DFT results

RbPuVS4 in P21/m by HSE → calculated min. direct gap 1.62 eV
O₄PaSi in I4₁/amd by r²SCAN → calculated min. direct gap 0.56 eV, bandgap calculated with spin–orbit coupling (SOC) 0.42 eV
(C₁₂H₁₄N₂)Cl₂ in P1̄ by r2SCAN+rVV10 → calculated min. direct gap 2.49 eV
C₇H₅BrN₂ in P2₁/c by HSE → calculated min. direct gap 4.00 eV, bandgap calculated with spin–orbit coupling (SOC) 3.99 eV
AtBiNiO₆ in P3̄1c by HSE → calculated min. direct gap 1.39 eV, bandgap calculated with spin–orbit coupling (SOC) 1.17 eV
diuranium pentoxide in C2/c by HSE → calculated min. direct gap 3.15 eV
LiRaSb in P6₃/mmc by r2SCAN+rVV10 → calculated min. direct gap 1.21 eV, bandgap calculated with spin–orbit coupling (SOC) 1.01 eV
Cl₈KPu₂Tl in P2/m by HSE → calculated min. direct gap 3.05 eV
Na4P4O8N4H4·2H2O in C2/c by HSE → calculated min. direct gap 6.43 eV, bandgap calculated with spin–orbit coupling (SOC) 6.43 eV
BiCm₃O₃ in C2/m by r²SCAN → calculated min. direct gap 0.43 eV
PdAs2 in C2/c by HSE → calculated min. direct gap 0.92 eV, bandgap calculated with spin–orbit coupling (SOC) 0.78 eV
CdGeNa₂S₄ in I4̄ by HSE → calculated min. direct gap 3.41 eV, bandgap calculated with spin–orbit coupling (SOC) 3.40 eV
F₆Tl₂Zr in P4₂/mnm by HSE → calculated min. direct gap 6.08 eV, bandgap calculated with spin–orbit coupling (SOC) 5.60 eV, calculated smallest same-k valence-to-conduction gap with SOC 5.84 eV
CuGa₅Se₈ in P4̄2m by r²SCAN → calculated min. direct gap 0.92 eV
alpha-lanthanum sulfide by GW (G0W0@r2SCAN) → calculated min. direct gap 2.06 eV, renormalisation factor Z at the valence-band maximum 0.77, quasi-particle pole strength at the conduction band bottom 0.80, bandgap calculated with spin–orbit coupling (SOC) 2.03 eV, calculated smallest same-k valence-to-conduction gap with SOC 2.03 eV [experiment: La2S3 (phase not stated): band gap 3.0 eV; La2S3 (γ, Th3P4-defect structure, I-43d): optical gap 2.9 eV]
Br₂Cl₄NpTl₂ in C2/m by HSE → calculated min. direct gap 3.29 eV
barium orthoborate in Pnnm by HSE → calculated min. direct gap 4.73 eV, bandgap calculated with spin–orbit coupling (SOC) 4.73 eV
Er₂K₃S₆Y in C2/m by HSE (remark: 4f levels left out) → calculated min. direct gap 3.71 eV
CuO₈RbSe₂ in C2/m by HSE → calculated min. direct gap 2.30 eV, bandgap calculated with spin–orbit coupling (SOC) 2.05 eV
O₁₄P₄Rh₂Sr in P1̄ by HSE → calculated min. direct gap 3.54 eV, bandgap calculated with spin–orbit coupling (SOC) 3.46 eV
CsRbSnI4 in I4mm by HSE → calculated min. direct gap 1.17 eV, bandgap calculated with spin–orbit coupling (SOC) 0.94 eV, calculated smallest same-k valence-to-conduction gap with SOC 0.94 eV
AgLa₅Te₈ in I4̄ by HSE → calculated min. direct gap 1.59 eV, bandgap calculated with spin–orbit coupling (SOC) 1.29 eV, calculated smallest same-k valence-to-conduction gap with SOC 1.29 eV
Ag₂F₈PdRu in P1̄ by HSE → calculated min. direct gap 2.21 eV
BaCrF₄ in C2/m by HSE → calculated min. direct gap 4.93 eV